{"compound": "Rh thermal ALD on Rh(211) with Rh(C2H4)2(acac) as precursor and HCOOH as co-reactant", "system": "doses: 10 Pa for 2 s then 100 Pa for 10 s, with 5 s purges, acac: acetylacetonate", "method": "a mean-field microkinetic model on optB88-vdW//rev-vdW-DF2 (worse than guessing on published processes)", "remark": "this model missed its lab check; every site acts as a step edge in the model; the model has no sink for the precursor's carbon, so any that stays limits growth", "low-temperature edge of the ALD window for temperatures scanned from 50 to 400 °C [°C]": 325}